{"formula": "HfZrO4 (hafnium zirconate)", "sg": "P-1, No. 2", "case": "Ca_{Zr} center, an ordered alloy", "xc": "r2SCAN with HSE06 band edges", "remark": "a further charge may be stable", "most positive stable charge state [e]": 0.00, "lowest stable defect charge state [e]": -2}
{"formula": "InAl3P4", "sg": "P-43m, No. 215", "case": "Cu_{In} center, an ordered alloy", "xc": "DD-RSH-CAM", "remark": "this method missed its lab check", "most positive stable charge state [e]": 0.00, "lowest stable defect charge state [e]": -2}
{"formula": "MgZn3Se4", "sg": "P-43m, No. 215", "case": "La_{Zn} center, an ordered alloy", "xc": "r2SCAN with HSE06 band edges", "remark": "this method missed its lab check", "most positive stable charge state [e]": 1, "lowest stable defect charge state [e]": 0.00}
{"formula": "GaSb (gallium(III) antimonide)", "case": "Ag_{i} center", "xc": "DD-RSH-CAM", "remark": "a lower state may be missing; this method missed its lab check", "most positive stable charge state [e]": 1, "lowest stable defect charge state [e]": 0.00}
{"formula": "InAlP2", "sg": "P-4m2, No. 115", "case": "Cl_{i} center", "xc": "HSE06", "remark": "a lower state may be missing; this method missed its lab check", "most positive stable charge state [e]": 1, "lowest stable defect charge state [e]": -1}
{"formula": "rhombohedral perovskite lanthanum aluminum oxide", "case": "Ge_{Al} center", "xc": "r2SCAN with HSE06 band edges", "remark": "a further charge may be stable; this method missed its lab check", "most positive stable charge state [e]": 1, "lowest stable defect charge state [e]": 0.00}
{"formula": "hafnon (hafnium orthosilicate)", "case": "Pt_{Hf} center", "xc": "r2SCAN with HSE06 band edges", "remark": "a further charge may be stable", "most positive stable charge state [e]": 1, "lowest stable defect charge state [e]": -4}
{"formula": "tetragonal BaTiO3", "sg": "P4mm", "case": "vanadium (V, which isn't a vacancy) on Ba's site", "xc": "r2SCAN with HSE06 band edges", "remark": "the perfect host is probably unstable at 0 K; this method missed its lab check", "most positive stable charge state [e]": 3, "lowest stable defect charge state [e]": 0.00}
{"formula": "zinc-blende ZnS", "case": "Er_{Zn} center", "xc": "r2SCAN with HSE06 band edges", "remark": "this method missed its lab check", "most positive stable charge state [e]": 1, "lowest stable defect charge state [e]": 0.00}
{"formula": "galena (PbS)", "sg": "Fm-3m", "case": "interstitial Cl", "xc": "r2SCAN+rVV10 with HSE06 band edges", "remark": "a lower state may be missing; the guest may have taken a host atom's site; this method missed its lab check", "most positive stable charge state [e]": 1}
{"formula": "zinc-blende GaP", "sg": "F-43m", "case": "Be on Ga's site", "xc": "HSE06", "remark": "not checked against measurements", "most positive stable charge state [e]": 0.00, "lowest stable defect charge state [e]": -1}
{"formula": "3R-MoS2", "sg": "R3m", "case": "Li on Mo's site", "xc": "DD-RSH-CAM", "most positive stable charge state [e]": 0.00}
{"formula": "InAl7N8", "sg": "Cm, No. 8", "case": "Ca_{Al} center, an ordered alloy, on the 2a site with 4 N neighbours at a mean 1.91 Å", "xc": "HSE06", "remark": "a further charge may be stable; not checked against measurements", "most positive stable charge state [e]": 1}
{"formula": "MgZn7Se8", "sg": "F-43m, No. 216", "case": "Mo_{i} center, an ordered alloy", "xc": "r2SCAN with HSE06 band edges", "remark": "a lower state may be missing; a further charge may be stable", "most positive stable charge state [e]": 3, "lowest stable defect charge state [e]": 0.00}
{"formula": "c-boron nitride", "case": "Pb_{B} center", "xc": "HSE06", "remark": "a further charge may be stable; this method missed its lab check", "most positive stable charge state [e]": 1, "lowest stable defect charge state [e]": 0.00}
{"formula": "rutile TiO2", "sg": "P42/mnm", "case": "Co on Ti's site", "xc": "DD-RSH-CAM", "remark": "this method missed its lab check", "most positive stable charge state [e]": 1, "lowest stable defect charge state [e]": -3}
{"formula": "GaAl3P4", "sg": "P-43m, No. 215", "case": "Fe_{Al} center, an ordered alloy", "xc": "HSE06", "remark": "this method missed its lab check", "most positive stable charge state [e]": 0.00, "lowest stable defect charge state [e]": -1}
{"formula": "cubic strontium titanium oxide", "case": "Cd_{Sr} center", "xc": "HSE06", "remark": "the carriers may be the host's own; a charge may not be stable", "most positive stable charge state [e]": 2}